- InSe, two-dimensional crystal, bilayer, 180° twist, Se on top of Se: PBEsol calculated smallest direct gap 1.222 eV
- MoS2, two-dimensional crystal: LDA calculated smallest direct gap 1.862 eV
- ZrSSe, two-dimensional crystal, bilayer, 180° twist, Se on top of Zr: PBE+D3(BJ) calculated smallest direct gap 1.197 eV
- WSSe, two-dimensional crystal: PBE+D3(BJ) calculated smallest direct gap 1.818 eV